| Compound | Space group | System | Theory | Remark | Result |
|---|---|---|---|---|---|
| trigonal BiGaTeO6 | No. 149 | - | HSE06 hybrid DFT | - | elastic constant C33 191.4 GPa; elastic constant C44 75.77 GPa; Poisson's ratio (Hill average) 0.302; longitudinal speed of sound in a polycrystal 5.822 km/s; transverse speed of sound in a polycrystal 3.102 km/s; elastic Debye temperature 440.8 K |
| tetragonal Ta8Cr | No. 139 | - | MACE-MPA-0 (machine-learned potential) | - | bulk modulus 210 GPa |
| monoclinic Sc2Fe2CoAl | No. 12 | biaxial ε_∥ = -1%, (100) plane | r2SCAN meta-GGA | - | density of states within about 0.2 eV of the Fermi level 0.599 states/eV per atom; spin polarisation near the Fermi level -4.61 %; largest spin moment on one atom 2.186 μB |
| tetragonal CdSnTe2 | No. 123 | using the PbSnTe2 cell parameters | WC | - | density of states within about 0.2 eV of the Fermi level 0.275 states/eV per atom; mean Fermi velocity 5.494 10⁵ m/s |
| monoclinic Y2PdGe | No. 11 | - | r2SCAN meta-GGA | - | calculated band gap 0.00 eV |
| orthorhombic SiSSe | No. 25 | - | rev-vdW-DF2 | doubtful: it relaxed to a cell whose proportions differ from the given one's by over 8% | bulk modulus 32 GPa |
| orthorhombic Fe4Ag3Pt2 | No. 44 | - | DFT (PBEsol) | - | density of states within about 0.2 eV of the Fermi level 0.823 states/eV per atom; spin polarisation near the Fermi level -61.25 %; largest spin moment on one atom 2.832 μB |
| tetragonal MnLa2C2 | No. 139 | - | MACE-MPA-0 (machine-learned potential) | - | shear modulus (Hill average) 45.45 GPa; Young's modulus (Hill average) 113.6 GPa; elastic constant C11 108.0 GPa; elastic constant C12 45.42 GPa; elastic constant C13 52.08 GPa; elastic constant C33 192.1 GPa |
| MgVF5 | C2/c | - | Hartree-Fock | - | net magnetic moment 0.29 μB per atom |
| Zr2WTi2C5 | R3m | +1% uniaxial strain along [0001] | DFT (PBEsol) | - | density of states within about 0.2 eV of the Fermi level 0.250 states/eV per atom; energy relative to the unstrained cell 1.382 meV/atom; uniaxial stress, positive in tension 4.174 GPa |
| monoclinic Y6C2N | No. 12 | biaxial ε_∥ = +1.5%, (010) plane | r2SCAN meta-GGA | - | volume 22.9 Å³ per atom |
| TaMoAuAl5 | Pmm2 | +0.5% biaxial strain in the (100) plane | TM | - | density of states within about 0.2 eV of the Fermi level 0.297 states/eV per atom |